monoclinic InGa3Al4N8 (Cm, #8), under uniaxial strain of +1% in the [001] direction by r2SCAN => volume 11 Å³/atom
zinc-blende CdTe (F-43m), +1% biaxial strain in the (111) plane by r2SCAN => calculated band gap 1.1 eV; vs expt.: unstrained CdTe (F-43m): band gap = 1.45 eV (298 K)
tetragonal CdCuO2 (P-4m2, #115) by r2SCAN => density of states within about 0.2 eV of the Fermi level 0.236 states/eV per atom, mean Fermi velocity 4.934 10⁵ m/s
rhombohedral Ga7AlN2As6 (R3m, #160) by PBE => density 5.041 g/cm³, mean distance to the nearest neighbour 2.286 Å, lattice constant a 3.860 Å, lattice constant c 76.04 Å, mean distance from the As site to its 4 nearest neighbours 2.431 Å
Mo2S3Te, 2D form, biaxially strained in plane by +3% by PBEsol => calculated band gap 1.1 eV
tetragonal zirconium titanate (I-4m2, #119) by PBE (remark: doubtful) => lowest optical phonon at the zone centre (negative if imaginary) -168.6 cm⁻¹
ScMn6Sn3Si3 (P-6m2) by PBEsol => volume 15 Å³/atom
rock-salt YP (Fm-3m) by MACE-MPA-0 (machine-learned potential) (remark: without LO-TO splitting) => top optical phonon 240 cm-1
ZrSi2O6 (C222) by PBE => volume 17 Å³/atom
tetragonal hafnium zirconate (I41/a, #88) by SevenNet-0 (machine-learned potential) => energy relative to the Pc structure 26.20 meV/atom
orthorhombic KScHf2O6 (Amm2, #38), under 2.5 GPa by r2SCAN => longest distance from Sc to its first shell of neighbours 1.972 Å, change in volume -1.568 %
monoclinic Ge9Si7 (Pm, #6) by PET-MAD-S 1.6 (machine-learned potential) => energy of formation 0.0 eV/atom
tetragonal GaBN2 (P-4m2, #115) by LDA => calculated smallest direct gap 3.526 eV
orthorhombic Sr3CaHF7 (Amm2, #38) by SevenNet-0 (machine-learned potential) => energy of formation -3.5 eV/atom
cubic Cs2IBr (Fm-3m, #225) by SevenNet-l3i5 (machine-learned potential) => bulk modulus 10 GPa
trigonal GST147, -2.4% biaxial strain parallel to (0001) by HSE03 => calculated band gap 0.3 eV; vs expt.: GeSb4Te7 (amorphous): optical gap = 0.5 eV (film, optical transmission)
trigonal magnesium tin nitride (P3m1, #156) by revPBE => bulk modulus 104 GPa
K5AgSe3 (P-62m), -1.5% biaxial strain in the (0001) plane by PBEsol (remark: doubtful) => mean electronic relative permittivity 4.343, long-wavelength refractive index (mean over directions) 2.084
ZnSb2 (Pa-3) by PBE => density of states within about 0.4 eV of the Fermi level 0.537 states/eV per atom
cubic V3Al (Pm-3n, #223), collinear AFM, moments changing sign from one (111) plane to the next by PBE => net moment 0.0 μB/atom
orthorhombic sodium borofluoride, -0.5% biaxial strain parallel to (100) by HSE06@PBE => calculated smallest direct gap 10.61 eV
Mg4CdSe5 (R3m) by r2SCAN => mean electron mass 0.20 m_e
hexagonal WMoCo6 (P-6m2, #187), [1-100], [0001] shear strain component = +1.8% by PBEsol => density of states within about 0.2 eV of the Fermi level 0.787 states/eV per atom, spin polarisation near the Fermi level -6.37 %, largest spin moment on one atom 0.307 μB, energy relative to the unstrained cell 1.505 meV/atom, shear stress 2.388 GPa
orthorhombic MgAl2ZrO6 (Imm2, #44) by HSE06@PBE => calculated band gap 5.7 eV